DFT results

[r2SCAN on HSE06 geometries] monoclinic HfO2 [P21/c], Y on Hf's site next to interstitial Cu, charge +1, spin 1/2, about C1 symmetry, nucleus: Cu with 4 O at 1.90 to 1.92 Å and 2 Hf at 2.55 Å, part of the defect and with the most spin (remark: transition-metal guests' couplings missed their lab check; much of the isotropic part may be the PAW potential's error; the orbital term is left out, and may be large): isotropic hyperfine coupling constant a_iso for ⁶³Cu = -355 MHz
[r2SCAN+rVV10] LaAlO₃ glass, one N2 molecule, lowest-energy solute site in one amorphous cell, centred 2.39 Å from the nearest atom of the solute-free host, minimum solute–host separation r(N–Al) = 2.25 Å (remark: not checked against measurements; a learned potential made the glass; bonds of the glass change): gas insertion energy E_ins (w.r.t. the free gas, negative for binding) = 0.61 eV, ZPE correction to the solution energy = 0.06 eV
[r2SCAN molecular dynamics] Si₀.₅Ge₀.₅(100)-(2×1):H, one H per dimer atom, with an Cl areal density of 4.9 nm⁻² replacing H, recoil ejection of Cl from the surface, T = 0 K, cell area A = 1.22 nm², E_recoil = 3.997 eV, outward and ⊥ surface, outermost Cl bound to 1 surface Ge, single trajectory: force on chlorine directed back towards the surface at 13.2 fs = 2.27 eV/Å, force on chlorine directed back towards the surface at 26.4 fs = 1.87 eV/Å, force on chlorine directed back towards the surface at 41.8 fs = 1.40 eV/Å, force on chlorine directed back towards the surface at 63.8 fs = 0.70 eV/Å, force on chlorine directed back towards the surface at 90.2 fs = 0.33 eV/Å
[HSE06 ΔSCF on r2SCAN geometries] amorphous In-Ga-Zn-O (In:Ga:Zn = 2:3:1), O atom (neighbours Ga at 1.92 Å (which has 4 O), Ga at 2.15 Å (5 O), In at 2.17 Å (5 O), In at 2.26 Å (6 O)), defect-free, melt-quenched sample 7 (remark: not checked against measurements; a learned potential made the glass): O 1s BE shift vs. mean O BE of the defect-free film = 0.44 eV
[r2SCAN on HSE06 geometries] 4H-SiC [P63mc], B on C's site next to P on C's site, 4H polytype, charge +1, spin 1/2, on the quasi-cubic site of C and the quasi-cubic site of C, about C1 symmetry: total spin population on the B atoms = 0.30 electrons, total spin population on the C atoms = 0.42 electrons, total spin population on the P atoms = 0.08 electrons, total spin population on the Si atoms = 0.19 electrons
[LAK with a full core hole on r2SCAN geometries] amorphous gallium zinc oxide with an atomic Ga:Zn ratio of 1:5, O atom (neighbours Zn at 1.90 Å (which has 3 O), Zn at 1.92 Å (3 O), Zn at 1.97 Å (4 O), Zn at 2.08 Å (4 O); 2.61 Å from the defect) at an O vacancy (charge +2; the missing O was bonded to 1 Ga and 3 Zn; nearest metals Zn at 2.3 Å, Zn at 2.4 Å, Ga at 2.7 Å, Zn at 2.7 Å and Zn at 3.2 Å) (remark: such values missed their lab check; a learned potential made the glass): O K-edge absorption onset shift relative to the same atom without the defect = 0.16 eV, O K-edge XAS centroid shift vs. the same atom in the defect-free structure = -0.23 eV
[DD-PBE0 on r2SCAN geometries] additional iridium atom in an amorphous Si-rich SiN:H matrix with 13 atomic percent hydrogen, in charge state +3, EF = (E_VBM + E_CBM)/2, averaged over the most favourable site per cell (remark: not checked against measurements; the glass is a bond-switching model): solution energy relative to a free Ir atom = -3.13 eV
[r2SCAN ΔSCF] aluminum nitride (AlN), vacancy–Zr complex (v_Al–Zr_Al), charge -2, atom: N with 3 Al at 1.78 to 1.80 Å, 2.1 Å from the defect (remark: such values missed their lab check): ΔBE(N 1s) vs. defect-free bulk = -2.66 eV, N 1s BE shift due to initial-state effects, relative to the perfect lattice = -2.57 eV, final-state term of the N 1s CLS (referenced to the defect-free bulk) = -0.09 eV